Simulation summary

PET-OMat-S+D3(BJ) (machine-learned potential) run on PdSe4Sn, neutral V_Sn center in a sheet, vs. pure elements, 36 atoms/cell finished: E_form = 3.82 eV
DFT (PBEsol) run on ScPd2AgGa2 (space group P-3m1), neutral Pd-on-Ga antisite, 36-atom cell, from the pure elements finished: E_form = 0.29 eV
DFT (PBEsol) run on monoclinic C2Si7Sn (space group Cm), neutral V_Si center (site 6 of 7), vs. pure elements, 30 atoms/cell finished: E_form = 2.31 eV
MACE-MPA-0 (machine-learned potential) run on orthorhombic FeRu5Sc6 (space group Immm), neutral Sc_Ru center (site 2 of 3), vs. pure elements, 24 atoms/cell finished: E_form = 0.67 eV
DFT (PBEsol) run on ZrCu2Sn (space group P63/mmc), neutral Cu-on-Sn antisite, 32-atom cell, from the pure elements finished: E_form = 0.53 eV
r2SCAN+rVV10 run on trigonal Al9Cu2Ni2Pt2 (space group P-3m1), neutral V_Al center (next to 6 Al, 4 Cu and 1 Pt), vs. pure elements, 45 atoms/cell finished: E_form = 1.71 eV
vdW-DF-cx run on triclinic As2Ba2MnO8 (space group P-1), neutral V_O center (site 2 of 4), vs. pure elements, 26 atoms/cell (remark: doubtful: it includes the strain energy of another functional's geometry) finished: E_form = 1.89 eV
SOGGA run on orthorhombic As6GaIn7P2 (space group Pmm2), neutral V_As center (site 3 of 4), vs. pure elements, 32 atoms/cell (remark: doubtful: it includes the strain energy of another functional's geometry) finished: E_form = 2.47 eV
HSE06 hybrid DFT run on hexagonal CoIn3Y8 (space group P63mc), neutral V_Y center (site 4 of 4), vs. pure elements, 24 atoms/cell (remark: doubtful: it includes the strain energy of another functional's geometry) finished: E_form = 2.56 eV
r2SCAN+SOC run on Zr2S (space group P63/mmc), neutral S vacancy, 24-atom cell, S-rich (remark: doubtful: it includes the strain energy of another functional's geometry) finished: E_form = 4.75 eV
r2SCAN+D3(BJ)-ATM+SOC run on orthorhombic Mg2PdSr (space group Cmcm), neutral H_i center, vs. pure elements, 32 atoms/cell (remark: doubtful: it includes the strain energy of another functional's geometry) finished: E_form = -0.52 eV
DFT (PBEsol) run on monoclinic Ge5Sn3 (space group Cm), neutral V_Ge center (site 2 of 5), supercell size: 32 atoms, chemical potential limit: Ge-rich finished: E_form = 1.24 eV
DFT (PBEsol) run on tetragonal Ba3N2NiO (space group P4/mmm), neutral V_Ba center (6-fold site), vs. pure elements, 28 atoms/cell finished: E_form = 3.48 eV
AM05 run on monoclinic BiLaLi2Se4 (space group P2/m), neutral V_La center, vs. pure elements, 32 atoms/cell (remark: doubtful: it includes the strain energy of another functional's geometry) finished: E_form = 7.89 eV
TM run on monoclinic Co3NiSi8 (space group C2/m), neutral Co_Si center (site 4 of 4), vs. pure elements, 36 atoms/cell (remark: doubtful: it includes the strain energy of another functional's geometry) finished: E_form = 1.46 eV
r2SCAN meta-GGA run on Ga2AlP2As (space group P3m1), neutral P-on-As antisite (next to 1 Al and 3 Ga), 36-atom cell, from the pure elements finished: E_form = -0.20 eV